Computed values

When VSbF8 (space group C2/m, monoclinic) is calculated with r2SCAN+rVV10, the magnetic moment per atom is 0.0 μB/atom.
When MnCo2As (space group P4/nmm, tetragonal) is calculated with r²SCAN, the bulk modulus is 112 GPa.
We ran r²SCAN on VCo3Ni4 (space group I4/mmm, tetragonal) and found that its magnetic moment per atom is 0.7 μB/atom.
When Li3NiMnGaMo2O8 (space group C222) is calculated with r2SCAN+U, the density ρ is 5.56 g cm⁻³ and the formation energy with respect to competing phases is 57 meV per atom.
When Al2O(P2O7) (space group Imm2, orthorhombic) is calculated with r²SCAN, the magnetic moment per atom is 0.0 μB/atom.
When Ba2Ta4Se3S5 (space group Pmc21) is calculated with r2SCAN+rVV10, the formation energy per atom is -1.5 eV/atom.
When NiPt (space group R-3m, rhombohedral) is calculated with r²SCAN, the shear modulus is 105 GPa and the Young's modulus of elasticity is 272 GPa.
When LiBC2O6 (space group I-42d, tetragonal) is calculated with r²SCAN, the formation energy per atom is -1.7 eV/atom.
We ran r2SCAN+rVV10 on Heusler Co2MnSi(110) surface (space group Fm-3m, cubic) and found that its surface energy is 2.7 J/m2.
We ran HSE06 on Na10CaIn8TiS20 (space group P2, monoclinic) and found that its calculated bandgap energy is 2.4 eV.
We ran r2SCAN+U on SrGe2VO6 (space group C2) and found that its formation energy per atom is -2.1 eV/atom.
We ran r2SCAN+U on SrCuFeO3 (space group Cmce, orthorhombic) and found that its density ρ is 4.69 g cm⁻³.
We ran r²SCAN on ScZr3Cr8Al6C6 (space group Cm, monoclinic) and found that its magnetic moment per atom is 0.0 μB/atom.
When Li2Fe2Ru2O9(101) surface (space group Pbcn, orthorhombic) is calculated with r²SCAN, the surface energy is 1.1 J/m2.
When Li2CoO2 (space group I4_1/acd, tetragonal) is calculated with r2SCAN+U, the cell volume per atom is 10 Å³ per atom.
We ran r²SCAN on Co2IrSn (space group F-43m, cubic) and found that its max. atomic moment is 1.90 μ_B, its magnetization is 0.71 T and its magnitude of the spin polarization at the Fermi level is 41 %.
We ran PBEsol on Mn3Ti8N12 (space group C2/m, monoclinic) and found that its bulk modulus is 257 GPa.
When AlNb4O10 (space group P4_2/mnm, tetragonal) is calculated with r²SCAN, the bulk modulus is 245 GPa.
When RuAu3P3 (space group P-31m) is calculated with r2SCAN+rVV10, the density ρ is 11.56 g cm⁻³, the formation energy with respect to competing phases is 264 meV per atom, the E_coh is 4.20 eV/atom and the N(EF) is 0.36 per eV per atom.
When Co3Pt (space group P-6m2) is calculated with r²SCAN, the bulk modulus is 227 GPa.
We ran r2SCAN+U on YNiCoO4 (space group Pnma, orthorhombic) and found that its max. atomic moment is 2.84 μ_B and its magnetization is 0.00 T.
We ran r²SCAN on W4Al(130) surface (space group I4/m, tetragonal) and found that its WF is 3.9 eV.
When Cu2HgRuSe4 (space group P2_1, monoclinic) is calculated with r2SCAN+rVV10, the density ρ is 7.91 g cm⁻³, the formation energy with respect to competing phases is 57 meV per atom and the N(EF) is 0.09 per eV per atom.
When BaCr2Te4 (space group P-1) is calculated with r²SCAN, the cell volume per atom is 32 Å³ per atom.